Computed values

Task: estimate the HISS result for Cd2SeTe in P3m1, No. 156.
Answer: theoretical widest gap near the Fermi level 1.410 eV and theoretical gap between filled and empty levels 1.410 eV

Task: estimate the vdW-DF2 result for a neutral H interstitial in IrSn4 in C2/m (30-atom cell).
Answer: density of states within about 0.4 eV of the Fermi level 0.387 states/eV per atom

Task: estimate the DFT-HSE06 result for a (100) slab of Ag2CuSbSe4 in I-42m, No. 121 (14.3-Å-thick slab).
Answer: theoretical band gap 0.0 eV

Task: estimate the DFT-HSE06 result for Ge2Bi2Se5 in Cm, No. 8.
Answer: theoretical band gap 0.6 eV

Q: What does SCAN give for Te substituting for Cl (site 2 of 3) in TcCl3 in R-3m (1 in 18)?
A: The net spin moment of the cell is 1 μB and the largest spin moment on one atom is 0.423 μB.

Task: estimate the DFT-HSE06 result for Ti8Co3Ni in C2/m, No. 12 (remark: doubtful).
Answer: energy of mixing from Ti2Co and Ti2Ni in the I4/mmm structure -1.985 meV/atom

Task: estimate the DFT-PBEsol result for a (311) slab of L12 TiPt3 (3.5-Å-thick slab).
Answer: surface energy 2.5 J/m²

Q: What does DFT-HSE06 give for a (110) slab of Au4Ag7Sb in C2/m, No. 12 (11.2-Å-thick slab)?
A: The theoretical band gap is 0.0 eV.

Q: What does DFT-HSE06 give for a (100) slab of MnFe2Ni3 in P4/nmm, No. 129 (7.0-Å-thick slab)?
A: The magnetic moment is 2.1 μB per atom.

Q: What does r2SCAN+rVV10 give for a (11-20) slab of ZnHfN2 in P3m1, No. 156 (9.7-Å-thick slab)?
A: The electron affinity is 2.1 eV.

Q: What does HISS give for a (100) slab of SrAu2ZnSn in I-4m2, No. 119 (11.0-Å-thick slab)?
A: The theoretical band gap is 0.0 eV.

Q: What does DFT-HSE06 give for the (110) surface of Sc3Te4 in C2/m (11.6 Å film)?
A: The theoretical band gap is 0.0 eV.

Task: estimate the DFT-r2SCAN result for the (010) surface of Si2GeSn in Fmm2 (14.5 Å film, hydrogen-capped).
Answer: surface energy relative to the bulk and H2 molecules 0.303 J/m²

Task: estimate the DFT-HSE06 result for Ag4SiGeSe2Te4 in Cm, No. 8.
Answer: density 5.719 g/cm³, mean distance to the nearest neighbour 2.535 Å, lattice constant a 7.560 Å, lattice constant b 13.26 Å, lattice constant c 6.956 Å and β of the conventional cell 90.51 °

Q: What does DSH give for a neutral H interstitial in tristrontium dibismuthide in R-3c, No. 167 (30-atom simulation cell)?
A: The theoretical gap between filled and empty levels is 0.717 eV, the net spin moment of the cell is 1 μB and the largest spin moment on one atom is 0.327 μB.

Task: estimate the PET-MAD-S 1.6 (machine-learned potential) result for a (100) slab of Mg5Se4Te in I-4m2, No. 119 (4.3-Å-thick slab).
Answer: surface energy 0.4 J/m²